Computed values

NiLaSb [P-6m2] | r2SCAN | ε<sub>2</sub>^inter(0.5 eV): 4.9 | ε<sub>2</sub>^inter(0.75 eV): 4.9 | ε<sub>2</sub>^inter(1 eV): 31 | ε<sub>2</sub>^inter(1.25 eV): 27 | ε<sub>2</sub>^inter(1.5 eV): 20 | ε<sub>2</sub>^inter(2 eV): 11
Sc2PdIn [P4/mmm] | r2SCAN | ε<sub>2</sub>^inter(0.5 eV): 34 | ε<sub>2</sub>^inter(0.75 eV): 39 | ε<sub>2</sub>^inter(1 eV): 26 | ε<sub>2</sub>^inter(1.25 eV): 18 | ε<sub>2</sub>^inter(1.5 eV): 18 | ε<sub>2</sub>^inter(2 eV): 14